Simulation summary

MgB2F8 [C2/m], neutral F vacancy (site 1 of 3), 33-atom cell | PBEsol+D3(BJ) | net spin moment of the cell 1 μB | largest spin moment on one atom 0.271 μB
MnAl2 [Fddd] | PBEsol+SOC | density of states within about 0.2 eV of the Fermi level 0.385 states/eV per atom | largest spin moment on one atom 1.160 μB | largest orbital moment on one atom, in size 0.042 μB